Simulation summary

Task: estimate the ωB97X-D3(BJ) result for the pre-reaction complex of the gas-phase insertion ScBr3 + SiCl2 → Sc(SiBrCl2)Br2 (singlet).
Answer: d(Sc–Br) for the bond broken by the reaction 2.56 Å, scandium-bromine bond order from Mayer analysis for the bond that the reaction breaks 0.63, r(Sc–Si) for the bond made in the reaction 3.40 Å, bond order (Mayer) of the Sc–Si bond formed on going from reactants to products 0.05, r(Si–Br) for the bond made in the reaction 2.52 Å and bond order (Mayer) of the Si–Br bond formed on going from reactants to products 0.65